Q: What does DD-r2SCANH give for K2O2 (P-62m)?
A: The minimum direct energy gap less the fundamental gap with the dielectric-dependent hybrid DD-r²SCANH is 0.00 eV.

Q: What does r2SCAN give for Ni2LuSi3 (I4/mmm)?
A: The ΔHf is -0.70 eV atom⁻¹.

Task: estimate the r2SCAN result for Mo6NaS8 (P-1).
Answer: mean atomic volume 19.8 Å³ per atom

Q: What does r2SCAN give for In2HoLi (Cmcm)?
A: The electrical resistivity of a square nanowire 8 nm wide at 300 K (r2SCAN) is 40.9 micro-ohm cm.

Task: estimate the HSE06+D3 result for Al2Se3 (Cc).
Answer: calculated direct gap Eg^dir 3.07 eV, mass per unit volume 4.08 g/cm3 and formation energy with respect to competing phases 31 meV per atom
Measurements on it find a band gap of 3.1 eV (α, monoclinic) and a density of 3.91 g/cm³ (monoclinic).

Task: estimate the r2SCAN result for TiPt8 (I4/mmm).
Answer: magnetic moment 0.00 μ_B/atom

Task: estimate the HSE06, on the structure from r2SCAN, of the electrons alone, at long wavelengths result for InLuF6 (R-3).
Answer: refractive index from the HSE06 hybrid functional 1.399 and birefringence at the HSE06 level 0.004

Q: What does r2SCAN+rVV10 give for AuSrSeF (Cmme)?
A: The mean atomic volume is 20.6 Å³ per atom.

Q: What does r2SCAN give for KNbSe2 (P63/mmc)?
A: The effective mass of electrons is 0.85 m_e.

Q: What does r2SCAN give for ilmenite-type SnTiO3 (R-3)?
A: The ΔHf is -2.55 eV atom⁻¹.

Q: What does r2SCAN give for Sr2BeWN4 (I-4)?
A: The mass per unit volume is 6.14 g/cm3 and the cohesive energy is 5.33 eV atom⁻¹.

Q: What does r2SCAN+rVV10 give for maricite-type VMgAgO4?
A: The maximum n⁷p²/(ρv) for Brillouin scattering is 424.2 10⁻⁹ m² s/kg, the orientation-averaged dn/dp is 6.22 10⁻³ per GPa, the maximum stress-optic coefficient is 8.95 per TPa and the highest AO figure of merit for longitudinal acoustic waves is 5.40 10⁻¹⁵ s³/kg.